Simulation summary

| formula | space group | functional | result |
|---|---|---|---|
| C₈H₁₄O₈ | P1̄ | r²SCAN+rVV10 shifted to the HSE06 gap | onset of direct absorption at 1 per μm 6.88 eV; calculated onset above band gap 0.04 eV; onset of direct absorption at 10 per μm 7.47 eV; direct absorption at 589 nm 0.00 per μm; efficiency of an ideal solar cell 0.5 μm thick by direct absorption 0.0 % |
| Rb₂CdU₃S₈ | R3m | r²SCAN+rVV10 | effective density of valence states at 300 K 8.2e+20 per cm³; distance to the next valence band of its spin 0.00 eV; distance to the valence top of the other spin 1.62 eV |
| AgAuHF6 | P1 | r²SCAN shifted to the HSE06 gap | calculated onset above band gap 0.11 eV; onset of direct absorption at 10 per μm 2.72 eV; direct absorption at 589 nm 0.00 per μm; efficiency of an ideal solar cell 0.5 μm thick by direct absorption 8.4 % |
| Ga₃SiCN₃ | Pm | DFT (r2SCAN) | elastic constant (C11) 451 GPa; elastic constant (C12) 82.2 GPa; elastic constant (C13) 88.1 GPa; elastic constant (C22) 402 GPa; elastic constant (C23) 125 GPa; elastic constant (C33) 398 GPa |
| Ce3NpO8 | R-3m | DFT (r2SCAN) | magnetic moment 0.2 μB per atom |
| CaCuAuP | P4/nmm | DFT (r2SCAN) | field gradient Vzz (Ca) 0.10 ×10²¹ V/m²; field gradient's asymmetry (Ca) 0.00; quadrupole coupling size (Ca) 0.094 MHz; highest NQR line (Ca) 0.020 MHz; field gradient Vzz (Cu) 1.46 ×10²¹ V/m²; field gradient's asymmetry (Cu) 0.00 |
| C₁₂H₁₀Br₂O₆ | P2₁/c | r²SCAN+SOC | r2SCAN gap with the coupling 1.83 eV |
| Au₂PoS | Cm | r²SCAN+rVV10 | reflectance (450 nm) 48 %; reflectance (550 nm) 51 %; reflectance (633 nm) 51 %; reflectance (650 nm) 51 % |